Calculated properties

BiGaO3 (Pcca), +0.75% biaxial strain in the (010) plane by PET-OMAD-S (machine-learned potential) → energy difference ΔE with respect to the unstrained lattice 0.559 meV per atom, mean in-plane stress (negative in compression) 0.878 GPa
Ba<sub>2</sub>LuPO<sub>6</sub> (Fm-3m), -0.8% biaxial strain in the (001) plane by PET-MAD-S 1.6 (machine-learned potential) → energy difference ΔE with respect to the unstrained lattice 1.724 meV per atom, mean in-plane stress (negative in compression) -2.772 GPa
CdSnO<sub>3</sub> (P2<sub>1</sub>/m), -2.25% uniaxial strain along [010] by PBEsol → energy difference ΔE with respect to the unstrained lattice 4.102 meV per atom, uniaxial stress (tension positive) -3.939 GPa
Sr<sub>5</sub>MgS<sub>6</sub> (C2/m), +2.4% uniaxial strain along [010], other dimensions held by PBEsol → energy difference ΔE with respect to the unstrained lattice 4.207 meV per atom, uniaxial stress (tension positive) 2.187 GPa